Q: What does LAK ΔSCF on r2SCAN geometries give for an In atom (neighbours O at 2.06, 2.11, 2.14, 2.26 and 2.38 Å; nearest metal In at 3.37 Å; 3.55 Å from the defect) at an O vacancy (charge +2; the missing O was bonded to 4 In; nearest metals In at 2.3 Å, In at 2.5 Å, In at 2.7 Å, In at 2.8 Å and Zn at 3.1 Å) in a-InZnO (In:Zn = 1:1) (remark: not checked against measurements; a learned potential made the glass; includes a lasting rearrangement of the glass; without the cell's charged background, about 0.2 eV higher per unit of positive charge)?
A: The core-level In 3d binding-energy shift (relative to its element's mean in the defect-free film) is 0.50 eV.

Q: What does HSE06 ΔSCF on r2SCAN geometries give for an In atom (neighbours O at 2.04, 2.09, 2.11, 2.21 and 2.38 Å; nearest metal Zn at 3.13 Å; 2.57 Å from the defect) at interstitial H (charge +1; as a hydroxyl; nearest metals In at 2.6 Å, In at 2.7 Å, In at 2.7 Å, In at 3.0 Å and In at 3.1 Å) in amorphous oxide with a metal composition of In:Ga:Zn = 4:1:1 (remark: not checked against measurements; a learned potential made the glass; without the cell's charged background, about 0.2 eV higher per unit of positive charge)?
A: The core-level In 3d binding-energy shift (relative to its element's mean in the defect-free film) is 0.37 eV.